Simulation summary

According to HSE, an O vacancy with 2 N in place of 2 O beside it near the interface of monoclinic HfO2(001) on amorphous SiO2 (defect depth 0.2 Å from interface 1, host m-HfO$_{2}$) (remark: one site in one model; involves a charge at which two N have bonded as N2 or its anion; the defect moves or rebonds away from this site; includes a wider rearrangement of the stack; its depth differs with its charge; this method missed its lab check) has a transition level above valence band of monoclinic HfO2 (+6/+2) of 2.37 eV.